DFT results

Compound & System & Functional & Remark & Result \\
\hline
amorphous Ga-Zn-O with Ga:Zn = 2:1 & Zn atom (with a share of the trapped electrons; neighbours O at 2.00, 2.01 and 2.08 Å; nearest metal Zn at 2.39 Å; 2.55 Å from the defect) at interstitial H (charge -1; as a hydroxyl; nearest metals Ga at 2.4 Å, Zn at 2.5 Å, Zn at 3.1 Å, Ga at 3.1 Å and Zn at 3.2 Å) & LAK on r²SCAN geometries & such values missed their lab check; a learned potential made the glass; it may ionize in a larger cell; metals trap two of the electrons & quadrupole coupling C_Q of ⁶⁷Zn -17.9 MHz; field-gradient asymmetry η 0.55 \\
amorphous Ga-Zn-O with Ga:Zn = 1:5 & Zn atom (bonded to 4 O; 3.63 Å from the defect) at an O vacancy holding one H (charge -1; as H on metal; the missing O was bonded to 4 Zn; nearest metals Zn at 1.6 Å, Zn at 1.7 Å, Zn at 1.7 Å, Zn at 2.2 Å and Zn at 3.5 Å) & LAK on r²SCAN geometries & such values missed their lab check; a learned potential made the glass; metals trap two of the electrons, and in HSE06 such forms are almost never as stable as charge +1 & quadrupole coupling C_Q of ⁶⁷Zn 27.0 MHz \\
amorphous 1:4:1 indium-gallium-zinc oxide & Zn atom (bonded to 4 O at 1.88 to 2.09 Å), quenched sample no. 4, free of defects & DFT-r2SCAN & such values missed their lab check; a learned potential made the glass & quadrupole coupling C_Q of ⁶⁷Zn -24.7 MHz; field-gradient asymmetry η 0.78 \\
amorphous In-Zn oxide (In:Zn = 2:1) & Zn atom (bonded to 5 O; 3.10 Å from the defect) at an O vacancy with one H 2.7 Å away (charge -1; as H on metal; the missing O was bonded to 3 In and 1 Zn; the metals nearest to the vacant site are In at 1.5 Å, In at 2.1 Å, Zn at 2.2 Å, In at 2.4 Å and In at 3.7 Å) & DFT-r2SCAN & such values missed their lab check; a learned potential made the glass; it may ionize in a larger cell; metals trap two of the electrons, and in HSE06 such forms are almost never as stable as charge +1 & quadrupole coupling C_Q of ⁶⁷Zn -23.0 MHz; field-gradient asymmetry η 0.26 \\